DFT results

compound, symmetry, functional, energy of mixing from Ta2Ru and Nb2Ru in the I4/mmm structure [meV/atom]
orthorhombic ordered Ta0.5Nb1.5Ru, Amm2, r2SCAN+D3(BJ)-ATM+SOC, -0.143